Calculated properties

[r2SCAN] AgNaKPS4 (I-4, No. 82): calculated band gap = 2.48 eV
[r2SCAN] CuPdLa2Ge2 (P-6m2, No. 187): calculated band gap = 0.00 eV
[HSE06] TlYBeF6 (P21/m): calculated band gap = 6.70 eV
[r2SCAN] HoNiAl4 (Cmcm) (remark: 4f levels left out): calculated band gap = 0.00 eV
[HSE06] AcUS4 (C2/c): calculated band gap = 2.36 eV
[r2SCAN] Zr2MnSe4 (C2/m, No. 12): calculated band gap = 0.00 eV
[HSE06] PaRb2S3 (C2/m, No. 12): calculated band gap = 2.45 eV
[HSE06] TeSe2 (P2, No. 3): calculated band gap = 0.87 eV
[HSE06] C9H10N2S (P-1, No. 2): calculated band gap = 3.50 eV
[HSE06] Mo3Te4Se2 (P-6m2, No. 187): calculated band gap = 0.64 eV
[r2SCAN] PtIrW2 (Pmmm, No. 47): calculated band gap = 0.00 eV
[r2SCAN+U] MnBiO4 (Cmcm, No. 63): calculated band gap = 1.39 eV